DFT results

r²SCAN predicts that AuNiZr [I4mm, No. 107] has a closest Zr–Ni contact distance of 2.74 angstrom and a closest Zr–Au contact distance of 2.76 angstrom.
r²SCAN gives Ga3Au4MnCa2 [P-4m2, No. 115] a closest Au–Ga contact distance of 2.50 angstrom, a closest Mn–Au contact distance of 2.65 angstrom and a closest Ca–Ga contact distance of 3.30 angstrom.
r²SCAN predicts that C15 Fe2Pr [Fd-3m, No. 227] has a shortest Fe–Fe distance of 2.67 angstrom and a closest Pr–Fe contact distance of 3.13 angstrom.
r²SCAN gives CeSi2 [I41/amd, No. 141] a shortest Si–Si distance of 2.36 angstrom and a closest Ce–Si contact distance of 3.13 angstrom.